{"compound": "hydroxylated α-cristobalite SiO2(101) (single silanols, 4.9 OH/nm²)", "system": "band of the C-H stretch of CH2 bonded to C and N (the lower in wavenumber of 2 such; one mode per cell) at the reacting site before the step O-Hf(NEtMe)(OH)2* + H2O → O-Hf(OH)3* + HNEtMe (earlier: Hf(NEtMe)4 binds at O-H and loses NEtMe as HNEtMe, then H2O replaces the grafted group's NEtMe with OH, releasing HNEtMe (twice)), computational cell 1.6 nm² in area", "method": "DFT (PBEsol)", "remark": "not checked against measurements; rough, from few k-points", "IR intensity per cell summed over both in-plane directions [km/mol]": 8.8}